RPBE on r2SCAN geometries gives Ni-site In in amorphous Ni50Ta50 (site average) (remark: not checked against measurements; a learned potential made the glass; only 2 sites gave a value; sites were chosen for an easy hop of the host's atom) a solute–vacancy binding energy for an adjacent Ni vacancy (positive = attraction) of 0.29 eV.